Crystal, Space group, Functional, Result
CaSn, I4/mmm, r²SCAN, first-neighbor distance r(Sn–Sn) 3.10 angstrom; nearest-neighbour bond length d(Ca–Sn) 3.37 angstrom
Co13Ni16, I-43m, r²SCAN, first-neighbor distance r(Co–Co) 2.22 angstrom; nearest-neighbour bond length d(Co–Ni) 2.30 angstrom; first-neighbor distance r(Ni–Ni) 2.46 angstrom
Ag₂MnPuO₆, R-3, r²SCAN, nearest-neighbour bond length d(Mn–O) 1.90 angstrom; nearest-neighbour bond length d(Pu–O) 2.09 angstrom; nearest-neighbour bond length d(Ag–O) 2.30 angstrom
RhPt₃Sb₈, R-3, r²SCAN, nearest-neighbour bond length d(Rh–Sb) 2.65 angstrom; nearest-neighbour bond length d(Pt–Sb) 2.69 angstrom
CaNi2Al2, P4/nmm, r²SCAN, nearest-neighbour bond length d(Ni–Al) 2.37 angstrom; nearest-neighbour bond length d(Ca–Ni) 3.11 angstrom
Li5NI2, Immm, r²SCAN, nearest-neighbour bond length d(Li–N) 1.91 angstrom; nearest-neighbour bond length d(Li–I) 2.89 angstrom
Ca₂MgIr₂Al, Ibam, r²SCAN, nearest-neighbour bond length d(Ir–Al) 2.50 angstrom; nearest-neighbour bond length d(Mg–Ir) 2.66 angstrom; nearest-neighbour bond length d(Ca–Ir) 2.99 angstrom
Ca₂YZn₆, P6/mmm, r²SCAN, first-neighbor distance r(Zn–Zn) 2.55 angstrom; nearest-neighbour bond length d(Ca–Zn) 3.15 angstrom; nearest-neighbour bond length d(Y–Zn) 3.15 angstrom
LaIrPdP2, P4/nmm, r²SCAN, nearest-neighbour bond length d(Ir–P) 2.37 angstrom; nearest-neighbour bond length d(Pd–P) 2.55 angstrom; nearest-neighbour bond length d(La–P) 3.18 angstrom
YAuGeTe₃, P2₁/m, r2SCAN+rVV10, nearest-neighbour bond length d(Au–Te) 2.71 angstrom; nearest-neighbour bond length d(Ge–Te) 2.83 angstrom; nearest-neighbour bond length d(Y–Te) 2.98 angstrom
La₂IrPt, P-3m1, r²SCAN, nearest-neighbour bond length d(Ir–Pt) 2.86 angstrom; nearest-neighbour bond length d(La–Ir) 2.97 angstrom
LiBrF₆, C2/m, r2SCAN+rVV10, nearest-neighbour bond length d(Br–F) 1.87 angstrom; nearest-neighbour bond length d(Li–F) 1.99 angstrom